Computed values

Formula	Symmetry	System	Functional	Remark	Result
CaB4 (calcium boride)	Pnma	-	DFT-r2SCAN	-	cell volume per atom 9.8 Å³ per atom
Pb2Te3O8	Cmcm	-	DFT-HSE06	-	net magnetic moment μ 0.00 μB/atom
SrBi3Fe3TiO12	R3	-	Boltzmann equation in the hybrid HSE06	without scattering by spins	ratio of maximum to minimum directional lattice thermal conductivity at 300 K from the Boltzmann transport equation with HSE06 1.07; lowest directional lattice thermal conductivity at 300 K from the Boltzmann transport equation with HSE06 1.98 W/mK; κ_l,avg (HSE06, T = 300 K) 2.03 W/mK
Na-Cd compound NaCd3	Fm-3m	(101) surface	r2SCAN+rVV10	-	γ_surf 0.63 J m⁻²
Sc-Ag-In compound ScAg2In4	P4/mmm	-	DFT-r2SCAN	-	average interband ε_2 from 800 to 2500 nm 31.4; ⟨σ_abs⟩/V over the 700–1350 nm band for a small sphere in H₂O 4.1 μm² per μm³; ⟨σ_abs⟩/V over the 400–700 nm band for a small sphere in H₂O 12.5 μm² per μm³
Na2ZnPtO4 (sodium zinc platinum oxide)	P2/m	-	DFT-r2SCAN	-	G-modulus 62 GPa; Young's modulus 158 GPa
ordered ZnSe0.5S0.5	P-4m2	-	strained cells' stresses (r2SCAN)	-	longitudinal elastic stiffness given to AMSET 115 GPa
Cr4SnSe8 (chromium tin selenide)	F-43m	-	DFT-r2SCAN	-	formation enthalpy -0.73 eV atom⁻¹
Ga2AlN3	Cmc21	temperature: 300, grain: 20	Boltzmann equation in r2SCAN	-	κ_l,avg (300 K, phonon BTE, r2SCAN) 118.27 W/mK; 300 K lattice thermal conductivity (LTC) in the lowest-κ direction from r2SCAN Boltzmann transport calculations 111.56 W/mK; ratio of largest to smallest principal lattice thermal conductivity at 300 K from the phonon Boltzmann equation at the r²SCAN level 1.10; mean relative phonon linewidth at 300 K (BTE, r2SCAN) 0.33 %; r2SCAN BTE coherent share of κ_lat at 300 K 0.11 %; r2SCAN orientationally averaged lattice thermal conductivity κ_lat for 20 nm grains at 300 K 9.94 W/mK
TiCrC2 (titanium chromium carbide)	R-3m	(10-14) surface	DFT-r2SCAN	-	γ_surf 1.52 J m⁻²
LiCr(CO3)2	R-3	element: Li	harmonic phonons (r2SCAN+U, with PBEsol+U's Born charges)	-	single-axis r.m.s. atomic displacement √⟨u²⟩ of Li at T = 0 K (r2SCAN with Hubbard U) 0.0938 Å; single-axis r.m.s. atomic displacement √⟨u²⟩ of Li at T = 298 K (r2SCAN with Hubbard U) 0.128 Å
ordered Ba0.25Sr0.75O	Pm-3m	-	r2SCAN+rVV10	-	net magnetic moment μ 0.00 μB/atom
Sc3GeS2	P-3m1	-	DFT-r2SCAN	-	cell volume per atom 18.9 Å³ per atom
Y2GeBr2	R-3m	-	r2SCAN+D4	-	cell volume per atom 29.1 Å³ per atom
ZrTa2C	Cmmm	-	DFT-r2SCAN	-	width of the photon-energy range with indefinite permittivity 0.00 eV; C*_ab 2; L* 78.4; a* -1; CIELAB yellow-blue coordinate b* 1; minimum ħω_p over polarizations 3.38 eV
BaSn3S4 (barium tin sulfide)	Pm	(110) surface	r2SCAN+rVV10	perhaps lowered by a distortion	γ_surf 0.44 J m⁻²
ordered Mg0.75Hg0.25Te	P-43m	-	derived from AMSET without the carriers' screening of phonons (r2SCAN's bands fitted to HSE06's, with spin-orbit coupling), and from the phonons' Boltzmann equation (r2SCAN+rVV10)	-	figure of merit zT at 900 K and optimal electron doping, with κ_l scaled from its 300 K value 0.67
Ca5YO6 (calcium yttrium oxide)	C2/m	-	DFT-r2SCAN	-	G-modulus 85 GPa; Young's modulus 207 GPa
BaNbS3	P63/mmc	(21-30) surface	DFT-r2SCAN	-	γ_surf 0.33 J m⁻²
C14 HfAl2	P63/mmc	-	r2SCAN+rVV10, from the Fermi surface	-	direction-averaged plasma frequency 2.24 eV
spinel CdSc2Se4	-	-	TASK	-	computed difference between the minimum direct gap and the fundamental gap with the TASK functional 0.00 eV
AgCuHgSiSe4	I-4	-	DFT-HSE06	-	computed direct gap E_g^dir 0.85 eV
Li-Ca-Pd compound LiCaPd	Pnma	-	DFT-r2SCAN	-	G-modulus 20 GPa; Young's modulus 51 GPa
Ba(BrO3)2	Fdd2	-	r2SCANh	without LO-TO splitting	top zone-centre optical mode 872 1/cm